Calculations on La_Zr–V_O complex at the 180° (100) domain wall in orthorhombic Pca2_1 ZrO₂ (with the tetragonal pattern reversed and the polar layers in register, charge +1, defect at (0, 0, 0) and (-0.25, -0.25, 0.25) of the non-polar parent's cell, 3-fold O site, one defect per 51 Å² of wall, wall moving with oxygen crossing the cation plane) with LDA on r2SCAN+rVV10 geometries (remark: not checked against measurements) yield a barrier for the same area of wall without the defect of 0.103 eV.
Calculations on Y in place of Hf at the 180° domain wall on (010) in polar orthorhombic (Pca21) HfO2 (with the tetragonal pattern kept and the polar layers in register, at +1% biaxial strain across the polar axis, charge -1, defect at (0, 0, 0) of the non-polar parent's cell, one defect per 53 Å² of wall, wall moving with oxygen staying in its cation tetrahedron) with LDA on r2SCAN+rVV10 geometries (remark: not checked against measurements; may be far too low, as this method favours a form midway through the step) yield a barrier for the same area of wall without the defect of 0.255 eV.
Calculations on a vacant O site at the 180° domain wall lying in the (010) plane of the polar o-phase (Pca2₁) of HfO₂ (with the tetragonal pattern reversed and the polar layers in register, which is locally Pbca, at -2% biaxial strain across the polar axis, charge +2, defect at (0.25, 0.75, 0.25) of the non-polar parent's cell, 3-fold O site, one defect per 52 Å² of wall, wall moving with oxygen crossing the cation plane) with PBEsol on r2SCAN+rVV10 geometries (remark: not checked against measurements) yield a barrier for the same area of wall without the defect of 0.724 eV.
Calculations on wurtzite AlN, 180° DW, (21-30) wall plane, V_Al at the wall (an IDB* with a kink every 2½ cells, whose step moves those kinks, charge -3, one defect per 123 Å² of wall) with HSE06 on r2SCAN+rVV10 geometries (remark: not checked against measurements) yield a barrier for the same area of wall without the defect of 1.497 eV.
Calculations on Gd-for-Hf substitution at the (110)-plane 180° ferroelectric domain wall in o-phase (Pca2_1) Hf₀.₅Zr₀.₅O₂ (with the tetragonal pattern reversed and the polar layers in register, cations ordered in planes that alternate along c, charge -1, defect at (0, 0, 0) of the non-polar parent's cell, one defect per 74 Å² of wall, wall moving with oxygen crossing the cation plane) with PBEsol on r2SCAN+rVV10 geometries (remark: not checked against measurements; depends on the cell's width) yield a barrier for the same area of wall without the defect of 0.256 eV.
Calculations on F substituting for O at the 180° domain wall on (21-30) in wurtzite ZnO (an IDB* with a kink every 2½ cells, whose step moves those kinks, charge +1, one defect per 89 Å² of wall) with r2SCAN+rVV10 (remark: not checked against measurements) yield a barrier for the same area of wall without the defect of 0.491 eV.